First-principles data

With DFT (r2SCAN), we obtain for K5Tl(CN2)3 [P1] a bulk modulus K of 32 GPa.
Calculations on K2MgTe2 [Ibam] with r2SCAN+rVV10 yield a bulk modulus K of 19 GPa.
Calculations on Al15WO24 [R32] with DFT (r2SCAN) yield a bulk modulus K of 254 GPa.
With r2SCAN+U, we obtain for SrNiP2O7 [P21/c, #14] a bulk modulus K of 72 GPa.